Simulation summary

* a-InGaZnO4 model prepared by cooling at 270 K/ps, O atom (bonded to 2 In and 1 Ga; to 3 In and 1 Ga without the defect; 2.55 Å from the defect) at an O vacancy holding two H (charge +2; as one H on metal and a hydroxyl; the missing O was bonded to 2 In and 1 Ga; nearest metals Ga at 1.8 Å, In at 2.4 Å, Zn at 2.9 Å, In at 3.0 Å and In at 3.7 Å): HSE06 on r²SCAN geometries (remark: such values missed their lab check; a learned potential made the glass) quadrupole coupling C_Q of ¹⁷O 4.53 MHz